First-principles data

With r²SCAN+SOC, we obtain for a neutral Ta interstitial in Cs2TaF2Br4 (space group C2/m) (36-atom cell, from the pure elements) (remark: doubtful: it includes the strain energy of another functional's geometry) a formation energy of 3.30 eV. With HSE, we obtain for a sulfur-for-nitrogen substitution (S_N) (next to 1 Hf and 5 Ti) in ordered Hf0.5Ti2.5N2 (space group P-1, no. 2) (site fraction 1/12) a substitution energy of 2.47 eV. With LDA, we obtain for MgLa2Ni4Sb3 (space group P-4m2, no. 115) a density of states within about 0.4 eV of the Fermi level of 0.592 states/eV per atom. With HSE, we obtain for neutral oxygen at an interstitial site (O_i) in CaAlSiN3 (space group P21, no. 4) (36-atom supercell, referenced to the pure elements) a formation energy of -0.14 eV. With HSE, we obtain for neutral interstitial germanium (Ge_i) in Sr2Cu4GeP3 (space group P-4m2, no. 115) (40-atom supercell, referenced to the pure elements) (remark: doubtful: it includes the strain energy of another functional's geometry) a formation energy of 3.39 eV. Calculations on a neutral vacancy on the palladium sublattice (V_Pd) in Cs2PdH2 (space group I4/mmm, no. 139) (25-atom supercell, referenced to the pure elements) with r²SCAN+D3(BJ)-ATM yield a formation energy of 0.89 eV. Calculations on Sr substituting for Ca in CaTi2O4 (space group Cmcm) (1 in 6) with r²SCAN yield a substitution energy of 0.68 eV. With HSE, we obtain for the (110) facet of MgLa2 (space group P4/mmm, no. 123) (t_film = 10.6 Å) a theoretical band gap of 0.00 eV. Calculations on C11b Cr2Al (space group I4/mmm) with HSE yield a density of states within about 0.4 eV of the Fermi level of 0.464 states/eV per atom. Calculations on a neutral O vacancy in Ca6Sn2O (space group Fm-3m) (36-atom cell, from the pure elements) with GGA-PBEsol yield a formation energy of 6.56 eV. Calculations on a hafnium-for-titanium substitution (Hf_Ti) (next to 12 Co, 2 Ta and 2 Ti) in Ti2TaMoCo8 (space group Pmm2, no. 25) (site fraction 1/4) with GGA-PBEsol yield a substitution energy of -0.19 eV. Calculations on Mg substituting for Bi in SrPd2Bi (space group R-3m) (1 in 8) with r²SCAN+SOC yield a substitution energy of -0.09 eV. Calculations on HfZr2ZnP (space group Cmc21, no. 36) with rVV10+SOC (remark: doubtful: it relaxed to a cell whose proportions differ from the given one's by over 8%) yield a volume of 20.2 Å³/atom. Calculations on the (101) facet of MgZr3Co2 (space group P4/mmm, no. 123) (t_film = 5.9 Å) with HSE yield a magnetic moment of 0.30 μB/atom. Calculations on CoAl (space group P3m1, no. 156) with GGA-PBEsol yield a magnetic moment of 0.48 μB/atom. Calculations on neutral interstitial gallium (Ga_i) in Co2GaGe2 (space group P-3m1, no. 164) (30-atom supercell, referenced to the pure elements) with SevenNet-0 (machine-learned potential) yield a formation energy of 1.99 eV. Calculations on a nickel-for-rhodium substitution (Ni_Rh) in BaRh2P2 (space group I4/mmm, no. 139) (site fraction 1/10) with HSE yield a density of states within about 0.4 eV of the Fermi level of 0.451 states/eV per atom. With HISS, we obtain for the (100) facet of LaYBi (space group P4/nmm, no. 129) (t_film = 9.2 Å) a work function of 3.17 eV. With r²SCAN, we obtain for a film, in (010) orientation, of Al2Si2O7 (roughly 12 angstroms thick, using the ordered phase's crystallographic axes, outermost aluminum atoms replaced by scandium) an electron affinity of 1.48 eV. Calculations on a neutral vacancy on the germanium sublattice (V_Ge) (6-fold site) in Nb10Ge7 (space group P-31m, no. 162) (34 atoms per supercell) with LDA yield a density of states within about 0.4 eV of the Fermi level of 0.655 states/eV per atom. With rev-vdW-DF2, we obtain for the (11-20) surface of YSiO (space group R-3m) (9.4 Å film) a work function of 3.67 eV. Calculations on Li2MnF5 (space group P-1, no. 2) with HSE yield a lattice constant a of 10.04 Å, a lattice constant b of 4.931 Å and a lattice constant c of 7.472 Å. With r²SCAN, we obtain for the (100) facet of Ba2SbSnP (space group P21/m, no. 11) (t_film = 7.4 Å) an electron affinity of 2.39 eV. With PBEsol+DMFT, we obtain for MnNiS4 (space group Imma, no. 74) (remark: not the ground state) a largest lasting moment of a d shell in the paramagnet of 2.904 μB and a largest instantaneous moment of a d shell of 3.183 μB.